According to evGW@r2SCAN, MgTe (magnesium telluride) in #136 (at 1.5 GPa) has a calculated direct gap E<sub>g</sub>,dir of 4.546 eV. Experimentally, MgTe (zincblende, F-43m) at ambient pressure has a band gap of 3.4 eV (direct, low temperature). According to HSE06+D3(BJ), HgSbP in Cm has a DOS near E<sub>F</sub> (about ±0.4 eV) of 0.112 states/eV per atom. According to PET-OMat-S (machine-learned potential), CuNi<sub>4</sub>Al<sub>5</sub> in #123 has an average volume per atom of 12.2 Å³/atom. According to CHGNet 0.3.0 (machine-learned potential), tetragonal yttrium dicarbide in #139 (+2% uniaxial strain along [110]) has an energy difference ΔE with respect to the unstrained lattice of 2.465 meV per atom and a tension-positive uniaxial stress of 2.382 GPa.